1. anti-Ruddlesden–Popper Ca4As2O in I4/mmm, No. 139: r2SCAN shifted to the HSE06 gap refractive index at 589 nm (across c) 3.05, refractive index at 589 nm (along c) 2.80